DFT (r2SCAN) gives CaZnSiTe4 in I-4 an average volume per atom of 34.6 Å³/atom.